{"formula": "tetragonal Bi2OS2", "sg": "P4/nmm, tetragonal", "xc": "DFT (r2SCAN)", "clamped-ion permittivity ε_∞ computed with the r2SCAN functional": 13.17}
{"formula": "CuPN2", "sg": "I-42d", "xc": "DFT (r2SCAN)", "clamped-ion permittivity ε_∞ computed with the r2SCAN functional": 6.07}
{"formula": "PtS2", "sg": "R-3m", "xc": "DFT (r2SCAN)", "clamped-ion permittivity ε_∞ computed with the r2SCAN functional": 11.13}
{"formula": "tetragonal ZnB2Se4", "sg": "I-4, tetragonal", "xc": "DFT (r2SCAN)", "clamped-ion permittivity ε_∞ computed with the r2SCAN functional": 7.22}
{"formula": "KTlSe", "sg": "Pmn21", "xc": "DFT (r2SCAN)", "clamped-ion permittivity ε_∞ computed with the r2SCAN functional": 5.63}
{"formula": "cubic NbMnTe", "sg": "F-43m, cubic", "xc": "DFT (r2SCAN)", "clamped-ion permittivity ε_∞ computed with the r2SCAN functional": 27.13}
{"formula": "NbOF", "sg": "P63mc", "xc": "DFT (r2SCAN)", "clamped-ion permittivity ε_∞ computed with the r2SCAN functional": 9.09}
{"formula": "anatase titanium dioxide", "sg": "I4_1/amd, tetragonal", "measured": "electronic permittivity 6.25 (anatase, single crystal, from square of refractive index)", "xc": "DFT (r2SCAN)", "clamped-ion permittivity ε_∞ computed with the r2SCAN functional": 6.01}
{"formula": "monoclinic AlCsS2", "sg": "C2/c, monoclinic", "xc": "DFT (r2SCAN)", "clamped-ion permittivity ε_∞ computed with the r2SCAN functional": 3.25}
{"formula": "trigonal CuSi2P3", "sg": "P3_1, trigonal", "xc": "DFT (r2SCAN)", "clamped-ion permittivity ε_∞ computed with the r2SCAN functional": 12.44}
{"formula": "tetragonal magnesium acetylide (MgC2)", "sg": "P4_2/mnm, tetragonal", "xc": "DFT (r2SCAN)", "clamped-ion permittivity ε_∞ computed with the r2SCAN functional": 3.91}
{"formula": "trigonal TiMgAs2O6", "sg": "P3m1, trigonal", "xc": "DFT (r2SCAN)", "clamped-ion permittivity ε_∞ computed with the r2SCAN functional": 4.35}
{"formula": "trigonal ordered Ga2SiAsTe0.5Se1.5", "sg": "P3m1, trigonal", "xc": "DFT (r2SCAN)", "clamped-ion permittivity ε_∞ computed with the r2SCAN functional": 8.56}
{"formula": "rhombohedral AlBiO3", "sg": "R3c, rhombohedral", "xc": "DFT (r2SCAN)", "clamped-ion permittivity ε_∞ computed with the r2SCAN functional": 5.47}
{"formula": "HgZn2BeSe4", "sg": "I-4", "xc": "DFT (r2SCAN)", "clamped-ion permittivity ε_∞ computed with the r2SCAN functional": 7.07}
{"formula": "monoclinic LaYO4", "sg": "Cm, monoclinic", "xc": "DFT (r2SCAN)", "clamped-ion permittivity ε_∞ computed with the r2SCAN functional": 4.04}